Calculated properties

DD-r2SCANH gives AsOF in R-3m a calculated direct gap E_g,dir of 5.466 eV.
vdW-DF3-opt1 gives Pd₅ZnAs in P4/mmm a wavenumber of the lowest-lying optical phonon at the Brillouin zone centre (negative if imaginary) of 86.91 cm⁻¹.
r2SCAN meta-GGA predicts that LaYCo in Immm (under 8 GPa pressure) has a longest Co–neighbour distance in the first coordination sphere of 2.782 Å and a (V − V_0)/V_0 of -13.48 %.
vdW-DF-cx gives BaCaMg in P4/nmm a N(E) within ~0.2 eV of E_F of 1.090 states/eV per atom.
PET-OMat-S (machine-learned potential) predicts that TiNbMoAl₅ in P4/mmm has a formation energy per atom of -0.25 eV per atom.
r2SCAN meta-GGA predicts that BaPd₂Al in Pmmn has a mean atomic volume of 23.9 A^3/atom.
r2SCAN-L gives RbAgPtF₆ in P312 a mean atomic volume of 19.0 A^3/atom.
r2SCAN meta-GGA predicts that Hf3PdAg2 in P4/mmm has a mean atomic volume of 19.0 A^3/atom.
Experiment gives SnO2 (rutile, P42/mnm) a highest zone-centre phonon of 776 cm⁻¹ (B2g Raman). GGA-PBEsol predicts that pyrite-type SnO2 in Pa-3 (remark: without LO-TO splitting) has a highest phonon wavenumber at q = 0 (without LO–TO splitting) of 630 cm⁻¹.
r2SCAN meta-GGA predicts that TlMgRhI₆ in P312 has a wavenumber of the lowest-lying optical phonon at the Brillouin zone centre (negative if imaginary) of 23.39 cm⁻¹.
TASK predicts that SnGeSTe in Cm has an average electron effective mass of 0.12 m0.
Experiment gives LiInTe2 (tetragonal, I-42d) at ambient pressure a band gap of 1.5 eV (direct). DFT-LDA gives LiInTe₂ in P3̄m1 (under 6 GPa pressure) a calculated band-gap energy of 0.00 eV.
GGA-PBEsol predicts that MoPd₄ in R3̄m has a N(E) within ~0.2 eV of E_F of 1.277 states/eV per atom.
r2SCAN meta-GGA gives Ca₄Au₂SbP in P2/m a crystal density of 6.023 g/cc, an average nearest-neighbor distance ⟨d_NN⟩ of 3.140 Å, a cell parameter a of 5.156 Å, a unit cell dimension b of 5.156 Å, a c lattice constant of 7.331 Å and a lattice parameter β (conventional cell) of 90.02 °.
r2SCAN+rVV10 predicts that Ge₃O₄ in P2₁/c (-0.75% uniaxial deformation along [001]) has an E(ε) − E(0) of 0.357 meV atom⁻¹ and an axial stress under uniaxial loading (tensile positive) of -1.137 GPa.
MACE-MPA-0 (machine-learned potential) predicts that MgPbCdO₂ICl in Cm has a mean atomic volume of 24.0 A^3/atom.
GGA-PBEsol predicts that Ca₃Si₅ in P6̄2m has a wavenumber of the lowest-lying optical phonon at the Brillouin zone centre (negative if imaginary) of 136.3 cm⁻¹, a ρ_ab (phonon-limited, 300 K) of 67.05 μΩ cm, a c-axis resistivity due to electron-phonon scattering at 300 K of 53.50 μΩ cm, a dimensionless electron–phonon coupling λ_el-ph of 0.491 and an electronic mean free path at T = 300 K of 4.975 nm.
mBEEF predicts that Rb₂K₂SeS in Pmn2₁ has a formation energy per atom of -1.23 eV per atom.
r2SCAN meta-GGA gives NaSrInF₆ in P312 an ε(0) of 6.4.
r2SCAN meta-GGA predicts that Zr2Ta3Nb3O12 in P1 has an average nearest-neighbor distance around Ta (CN = 5) of 2.124 Å.
HSE06 hybrid DFT gives Ba₂MgAgAu₄Zn₄ in C2/m a calculated band-gap energy of 0.00 eV.
OFR2 predicts that Cu₂HgSiSe₄ in I4̄2m (remark: doubtful: the gap is so narrow that the bands may be crossed or inverted) has a calculated direct gap E_g,dir of 0.039 eV.
r2SCAN+rVV10 predicts that Pb₃Zn₂Se₅ in R3m has a wavenumber of the lowest-lying optical phonon at the Brillouin zone centre (negative if imaginary) of 20.62 cm⁻¹.
r2SCAN+D3(BJ)-ATM predicts that KNaLi₂Be₄P₄ in C2/m has an average high-frequency dielectric constant of 7.000 and a n_avg (long-wavelength limit, mean over directions) of 2.646.
SOGGA predicts that Lu₂NiZn in Fm3̄m has a B_0 of 90 GPa.
DFT-LDA predicts that Zr₂PdAg₃In₂ in P4̄m2 has a N(E) within ~0.2 eV of E_F of 0.282 states/eV per atom.
vdW-DF2 predicts that NbZrW in Imma has a N(E) within ~0.2 eV of E_F of 0.894 states/eV per atom.
GW (G0W0 from r2SCAN) gives InGaSe₂I₂ in P1 a calculated band-gap energy of 2.71 eV.
r2SCAN meta-GGA predicts that MgZn2S3 in Imm2 (on the lattice of MgZn2Se3) has a calculated band-gap energy of 2.43 eV.
PET-OMat-S (machine-learned potential) gives Co₂In₃ in P3̄m1 a G_Hill of 47.17 GPa, a Hill Young's modulus E_H of 121.8 GPa, an elastic stiffness constant C11 of 153.4 GPa, an elastic stiffness constant C12 of 74.48 GPa, an elastic stiffness constant C13 of 55.92 GPa and an elastic stiffness constant C33 of 194.4 GPa.
r2SCAN meta-GGA predicts that Sr2CaSe3 in P-3m1 has a formation energy per atom of -2.35 eV per atom.
GGA-PBEsol gives Cu₂RhAl₃ in Cmmm a N(E) within ~0.2 eV of E_F of 0.229 states/eV per atom, a G_Hill of 70.05 GPa, a Hill Young's modulus E_H of 183.1 GPa, a Poisson's ratio from the Hill-averaged bulk and shear moduli of 0.307, a longitudinal sound speed in the polycrystalline material of 6.157 km/s and a polycrystalline transverse sound velocity of 3.250 km/s.